Task: estimate the r²SCAN+U result for MgV2O4 (P-1).
Answer: heat of formation -2.64 eV per atom

Task: estimate the DFT-r2SCAN result for TiAlGe (Cmcm).
Answer: heat of formation -0.45 eV per atom

Task: estimate the DFT-r2SCAN result for Lu3BC3 (Cmcm).
Answer: heat of formation -0.64 eV per atom

Task: estimate the DFT-r2SCAN result for LaRhSn5 (P4/mmm).
Answer: heat of formation -0.44 eV per atom

Q: What does r²SCAN+rVV10 give for In5Bi6 (Immm)?
A: The heat of formation is 0.06 eV per atom.

Q: What does r²SCAN+rVV10 give for MnZr6Cl15 (Im-3m)?
A: The heat of formation is -1.96 eV per atom.

Task: estimate the r²SCAN+rVV10 result for C16H16ClNO3S (P21).
Answer: heat of formation -0.18 eV per atom

Task: estimate the r²SCAN+rVV10 result for RbAgPu2Te4 (Cmcm).
Answer: heat of formation -1.20 eV per atom